DFT results

| crystal | space group | case | theory | remark | mean atomic volume [Å³ per atom] |
|---|---|---|---|---|---|
| CaInF₆ | Fm3̄m | - | r2SCAN | - | 20.2 |
| ordered TaW₀.₅Mo₀.₅N₂ | P3m1 | - | PET-OMAD-S (machine-learned potential) | - | 10.3 |
| NbGeAs | P4/nmm | - | LAK | - | 17.5 |
| PbCdSnSe₃ | P3m1 | - | r2SCAN | - | 26.5 |
| NbAu₄ | R3̄m | - | r2SCAN | - | 17.6 |
| TiCrAl6 | P4/mmm | - | PBEsol | - | 14.8 |
| Co₅Cu₃ | Pmm2 | - | PBEsol | - | 10.8 |
| MnFe₆ | C2/m | +3% uniaxial strain parallel to [010] | MEAM (force field) | not the ground state | 11.9 |
| FeCu₃C₆N₆ | P3̄1m | (112̄0) biaxial strain, ε = -1.5% | PET-OMat-S (machine-learned potential) | - | 17.4 |
| Ti₂MnIn | P4/mmm | at p = 8 GPa | PBEsol | - | 14.8 |
| O | I4/mmm | at p = 4 GPa | LDA | - | 8.9 |
| HfMoCN | P3m1 | - | r2SCAN | - | 11.4 |